Computed values

crystal & system & method & shortest bond length from Co to the ligand's ring N [Å] & longest bond length from Co to the ligand's ring N [Å] & Co–OOH distance [Å] & Co–OH2 bond length [Å] \\
\hline
aqueous-phase [Co(CH₂N₅)₂(OH)(H₂O)]− & tetrahedral, quartet, ligand bound by 2 ring N; ligand, in any protonation state: 5-aminotetrazolate & B3LYP-D4/C-PCM with no outer waters & 2.005 & 2.023 & 1.908 & 2.077 \\